Within ωB97X-D3(BJ), the gas-phase protolysis Pt(CH3)3Cp + CH3C(O)OH → Pt(CH3C(O)O)(CH3)2Cp + CH4 is found to have a Pt-C distance (reacting bond in the first reactant) of 2.05 Å, a Pt-C Mayer bond order (reacting bond in the first reactant) of 0.94, a Hirshfeld charge on the Pt in the first reactant of 0.49 e, a H-O distance (reacting bond in the second reactant) of 0.97 Å and a H-O Mayer bond order (reacting bond in the second reactant) of 0.95. Within ωB97X-D3(BJ), the gas-phase ligand exchange PtH(MeCp)(CH3)2 + AlH3 → PtH2(MeCp)(CH3) + AlH2(CH3) is found to have a Pt-C distance (reacting bond in the first reactant) of 2.06 Å, a Pt-C Mayer bond order (reacting bond in the first reactant) of 0.92, a Hirshfeld charge on the Pt in the first reactant of 0.41 e, a Al-H distance (reacting bond in the second reactant) of 1.59 Å, a Al-H Mayer bond order (reacting bond in the second reactant) of 0.95 and a Hirshfeld charge on the Al in the second reactant of 0.49 e. the gas-phase ligand exchange Pt(CH3)3Cp + AlCl3 → Pt(CH3)3Cl + AlCpCl2 was studied in ωB97X-D3(BJ), where its Pt-C distance (reacting bond in the first reactant) equals 2.32 Å, its Pt-C Mayer bond order (reacting bond in the first reactant) equals 1.37, its Hirshfeld charge on the Pt in the first reactant equals 0.49 e, its Al-Cl distance (reacting bond in the second reactant) equals 2.07 Å, its Al-Cl Mayer bond order (reacting bond in the second reactant) equals 1.27 and its Hirshfeld charge on the Al in the second reactant equals 0.54 e. Within ωB97X-D3(BJ), the gas-phase ligand exchange Pt(CH$_3$)$_2$(1,5-cyclooctadiene) + SiCl$_4$ → Pt(CH$_3$)(1,5-cyclooctadiene)Cl + SiCl$_3$CH$_3$ (cod: 1,5-cyclooctadiene) is found to have a Pt-C distance (reacting bond in the first reactant) of 2.06 Å, a Pt-C Mayer bond order (reacting bond in the first reactant) of 0.93, a Hirshfeld charge on the Pt in the first reactant of 0.36 e, a Si-Cl distance (reacting bond in the second reactant) of 2.02 Å, a Si-Cl Mayer bond order (reacting bond in the second reactant) of 1.25 and a Hirshfeld charge on the Si in the second reactant of 0.34 e. the reactant complex of the gas-phase protolysis Pt(CH3)F(CO)2 + HF → PtF2(CO)2 + CH4 (singlet) was studied in ωB97X-D3(BJ), where its Pt-C distance (bond that the reaction breaks) equals 2.05 Å, its Pt-C Mayer bond order (bond that the reaction breaks) equals 0.90, its H-F distance (bond that the reaction breaks) equals 0.96 Å, its H-F Mayer bond order (bond that the reaction breaks) equals 0.86, its Pt-F distance (bond that the reaction forms) equals 3.51 Å and its Pt-F Mayer bond order (bond that the reaction forms) equals 0.02.